DFT results

intermetallic K4AgAuBi2 [C2/m, no. 12] by PBE => mean electron mass 0.20 electron masses
Cu2GaAlO4 (copper gallium aluminum oxide) [P-3m1, no. 164] by PBE => mean electron mass 0.52 electron masses